According to GFN1-xTB (tight binding), wurtzite InAs [P6_3mc, #186] has a Voigt–Reuss–Hill shear modulus of 14.82 GPa, a Young's modulus (Voigt–Reuss–Hill average) of 40.66 GPa, a second-order elastic constant C11 of 73.82 GPa, a second-order elastic constant C12 of 44.13 GPa, a second-order elastic constant C13 of 37.91 GPa and a second-order elastic constant C33 of 90.70 GPa. When InAs (F-43m) is measured, the shear modulus is 28 GPa and the Young's modulus is 76 GPa (polycrystal).
According to PBEsol, trigonal Ga2InSb2As [P3m1, #156] (external pressure of 6 GPa) has a volume per atom of 26.0 A^3/atom.